1. strontium selenogallate (Cccm): DFT-r2SCAN highest Γ-point phonon frequency without LO–TO splitting 292 cm^-1, ν (strongest IR line) 213 cm^-1, relative contribution of the strongest band to the total infrared intensity 36 %, integrated molar absorption coefficient of the strongest IR line 505 km/mol per formula unit, total IR intensity per unit volume 7.36 km/mol per Å³
2. Suzuki-type Li6MgCl8 (Fm-3m): DFT-r2SCAN highest Γ-point phonon frequency without LO–TO splitting 399 cm^-1, ν (strongest IR line) 186 cm^-1, relative contribution of the strongest band to the total infrared intensity 59 %, integrated molar absorption coefficient of the strongest IR line 2867 km/mol per formula unit, total IR intensity per unit volume 17.85 km/mol per Å³
3. SnIF (Pnma): r²SCAN+rVV10 highest Γ-point phonon frequency without LO–TO splitting 303 cm^-1
4. BaIn2PbBi (I-4m2): DFT-r2SCAN highest Γ-point phonon frequency without LO–TO splitting 159 cm^-1, frequency of the lowest-lying optical mode 32 cm^-1, frequency of Ba vibrating in phase with its periodic images 45 cm^-1